Calculated properties

## Sc2YN3 in Immm, #71
GGA-PBE results
remark: doubtful: the gap is so narrow that the bands may be crossed or inverted
calculated band gap E_g: 0.05 eV

## ilmenite-type ZnSnO3, +1.5% biaxial strain in the (0001) plane, other dimensions held
rigid-ion Morse (force field) results
lowest zone-center optical phonon frequency (negative if imaginary): 111.7 1/cm

## WMoIrO9 in P4mm, #99
rSCAN results
remark: doubtful: the average over energy may be far from the value at the Fermi level itself, and can even change the other way
electronic DOS in a window of about ±0.4 eV centered on the Fermi energy: 0.263 states/eV per atom

## Zr2Ti3N5 in C2/m, #12, +1.5% biaxial strain in the (001) plane, other dimensions held
PET-OMAD-S (machine-learned potential) results
energy difference ΔE with respect to the unstrained lattice: 8.205 meV/atom
mean in-plane normal stress in the tension-positive convention: 8.189 GPa